ZnGeN2 [R-3m] | DFT (PBEsol) | calculated bandgap energy: 0.7 eV; vs measured: ZnGeN2 (Pna21): band gap 3.2 eV
YAlInN3 [P3m1] | DFT (PBEsol) | C13: 98.18 GPa | C33: 381.2 GPa | C44: 91.42 GPa | polycrystalline Poisson's ratio ν (Hill average): 0.289 | longitudinal wave velocity of the polycrystalline aggregate: 7.013 km s⁻¹ | v_t (polycrystal): 3.822 km s⁻¹